First-principles data

trigonal In6N4PAs (P3m1) by PET-OMAD-S (machine-learned potential) => second-order elastic constant C44 26.69 GPa, Poisson's ratio (Hill) 0.348, Vickers hardness (empirical model) 4.686 GPa, polycrystalline longitudinal sound velocity 4.611 km s⁻¹, polycrystalline transverse sound velocity 2.226 km s⁻¹, Debye temperature ΘD from the average sound velocity 280.2 K
hexagonal Ni5Pr (P6/mmm), +2.4% (0001) biaxial strain, out-of-plane dimension fixed by PBEsol (remark: doubtful: the cells may differ in a second way, such as a distortion that only some of them made, so their differences needn't come from the stated change) => N(E) within ~0.2 eV of EF 2.549 states/eV per atom
trigonal Al5GaP5As (P3m1) by MS2 => calculated band gap Eg 1.62 eV
Tl2TaSBr5 (I4mm) by CAM-B3LYP => calculated smallest direct gap 5.617 eV
trigonal Zr2NbCr3N6 (P3m1) by PET-OMat-S (machine-learned potential) => lowest zone-centre optic mode frequency (negative when imaginary) 75.03 1/cm
Ba2Cu2PAs (P-6m2), +3% biaxial strain in the (10-10) plane by PBEsol => calculated band gap Eg 0.00 eV
YFe2C6 (P6/mmm), on the lattice of YFe2O6 by HSEsol => largest single-site spin moment (m_max) 3.457 μB
cubic WNi (Pm-3m) by PET-OMat-S (machine-learned potential) => formation enthalpy 0.33 eV per atom
rock-salt indium nitride (Fm-3m), biaxial ε∥ = -0.8%, (001) plane by LDA (remark: doubtful: the gap is so narrow that the bands may be crossed or inverted) => calculated band gap Eg 0.06 eV; vs lab value: unstrained InN (phase not stated): band gap = 0.7 eV (typical value)
orthorhombic Ga6AsBi5 (C222) by PET-MAD-S 1.6 (machine-learned potential) => cell volume per atom 30.4 Å3/atom
monoclinic Ga3LuC3 (Cc) by HSE06 (remark: doubtful: it includes the strain energy of another functional's geometry) => formation enthalpy 0.27 eV per atom
Pd10SeS7 (P1), -2% uniaxial strain along [010] by PBEsol => N(E) within ~0.4 eV of EF 0.423 states/eV per atom, strain energy 1.896 meV per atom, uniaxial stress (+ tensile, − compressive) -1.787 GPa
orthorhombic ZrSnO3 (Amm2), +1% (010) biaxial strain, out-of-plane dimension fixed by PET-OMat-S (machine-learned potential) => strain energy 2.213 meV per atom, avg. in-plane stress (+ = tension) 2.302 GPa
orthorhombic MoTi4GeSi2 (Imm2), biaxial ε∥ = -1.2%, (001) plane by HSE06 => cell volume per atom 14.8 Å3/atom
orthorhombic Bi4Hg2Ba (Cmmm) by rMS-RPBEl (remark: doubtful: it includes the strain energy of another functional's geometry) => formation enthalpy -0.29 eV per atom
monoclinic V2SnTe4 (C2/m) by AM05 (remark: doubtful: it includes the strain energy of another functional's geometry) => formation enthalpy -0.25 eV per atom
monoclinic NbTaAl2O8 (Cm), biaxial ε∥ = -1%, (100) plane by r2SCAN => unit cell dimension a 12.22 Å, b 3.735 Å, c-axis lattice parameter 6.407 Å, density 5.423 g/cc, mean NN distance 1.855 Å, minimum distance from Nb to its nearest neighbors 1.789 Å
monoclinic Au3CuRb4O8 (Cm), P = 0.5 GPa by PET-OMAD-S (machine-learned potential) => cell volume per atom 20.6 Å3/atom
trigonal CoFeSi (P3m1) by PBEsol => N(E) within ~0.2 eV of EF 0.683 states/eV per atom, electron spin polarization in an energy window around EF -21.86 %, largest single-site spin moment (m_max) 2.601 μB
TiTa4Fe5 (P4/mmm), +1.2% biaxial strain in the (001) plane by PET-OMat-S (machine-learned potential) => strain energy 3.255 meV per atom, avg. in-plane stress (+ = tension) 3.065 GPa
Cr3Zn3O8 (R-3m), spins parallel by r2SCAN => total magnetic moment per atom 0.57 μB/atom
rhombohedral Co6W7 (R-3m), biaxial ε∥ = -1.2%, (10-10) plane by r2SCAN => calculated band gap Eg 0.00 eV
monoclinic InCdAgSe3 (Cm), Cm atomic arrangement with 57% mixed pairs by HSE06 => cell volume per atom 28.6 Å3/atom
orthorhombic mercury tetraborate (Cmcm) by SevenNet-0 (machine-learned potential) => compression modulus 187 GPa